First-principles data

The (10-10) surface of LiRhSe2 (space group P-3m1) (6.5 Å film) was studied in r2SCAN, where its mean nearest-neighbour (NN) spacing equals 2.504 Å, its slab thickness d between the centres of the outermost atoms equals 5.161 Å and its minimum interatomic distance equals 2.450 Å. A (110) film of Ca3Mg2Al (about 11 Å thick, with Sr for the outermost Ca) was studied in r2SCAN, where its DOS within ~0.2 eV of EF equals 0.760 states/eV per atom.